DFT results

r2SCAN gives La₆In₂Al (P-62m) an energy of formation of -0.4 eV per atom.
r2SCAN predicts that Ba₂Ag₃In₄Ga (P-4m2) has an energy of formation of -0.4 eV per atom.
r2SCAN predicts that Ce2AcUS8 (Pmmm) has an energy of formation of -2.0 eV per atom.
r2SCAN+rVV10 predicts that NbF₄ (I4/mmm) has an energy of formation of -3.3 eV per atom.
r2SCAN predicts that V₄W₂Ga₃C₃ (C2/c) has an energy of formation of -0.4 eV per atom.
r2SCAN gives Pd₂ZrIn (P6₃/mmc) an energy of formation of -0.7 eV per atom.
r2SCAN predicts that BaTe3O7 (P21/c) has an energy of formation of -1.6 eV per atom.
r2SCAN predicts that TaRuGe (Ima2) has an energy of formation of -0.4 eV per atom.
r2SCAN predicts that AmZn₅ (P6/mmm) has an energy of formation of -0.3 eV per atom.
r2SCAN gives Sr2Zn3In4Ga (P-4m2) an energy of formation of -0.4 eV per atom.
r2SCAN+rVV10 gives SmAm4Se5 (R-3m) an energy of formation of -2.1 eV per atom.
r2SCAN+rVV10 predicts that ordered Na₀.₅Li₀.₅CuI₂ (I-42m) has an energy of formation of -0.7 eV per atom.
r2SCAN gives SrAg2GaAl (P4/nmm) an energy of formation of -0.3 eV per atom.
r2SCAN+rVV10 predicts that CH5SeSBr3 (P1) has an energy of formation of -0.2 eV per atom.
r2SCAN+rVV10 predicts that AcBi₃S₆ (P2₁/m) has an energy of formation of -1.0 eV per atom.
r2SCAN+rVV10 gives Tl2InAlTe4 (C2) an energy of formation of -0.4 eV per atom.